Ca<sub>6</sub>MoWO<sub>12</sub> (R-3) by HSE06 => E<sub>mix</sub> (ref. Ca<sub>3</sub>MoO<sub>6</sub> and Ca<sub>3</sub>WO<sub>6</sub>, both R-3) 1.203 meV per atom